Simulation summary

The reaction Si-H* + SiMe3(NHSiMe3) → Si-SiMe3* + SiMe3(NH2) (ligand exchange on a hydrogen-ended surface) on Si(100)-(2×1) with a monolayer of hydrogen (one H on every dimerized Si) (cell area 1.18 nm²) was studied in HSE06-D3(BJ)//r2SCAN+rVV10 with a ωB97M-V cluster correction (remark: not checked against measurements), where its activation barrier (from the adsorbed state) equals 1.69 eV, its transition-state energy (relative to the separated reactants) equals 1.11 eV, its reverse barrier (from the adsorbed products) equals 1.28 eV and its overall barrier (largest rise from any state to a later one, desorption included) equals 1.69 eV.
The reaction O-Si(SiCl3)Cl2* + H → O-Si(SiCl3)Cl* + HCl (ligand's removal by a hydrogen atom; following O-H* + Si2Cl6 → O-Si(SiCl3)Cl2* + HCl; the grafted Si is bonded to one O of the surface; SiCl3 = trichlorosilyl) on α-cristobalite SiO2(101) surface with a single-silanol density of 4.9 nm⁻² (1.63 nm² supercell) was studied in ωB97M-V//r2SCAN+rVV10 (remark: not checked against measurements), where its activation barrier (from the adsorbed state) equals 0.81 eV, its transition-state energy (relative to the separated reactants) equals 0.85 eV, its reverse barrier (from the adsorbed products) equals 0.85 eV and its overall barrier (largest rise from any state to a later one, desorption included) equals 0.85 eV.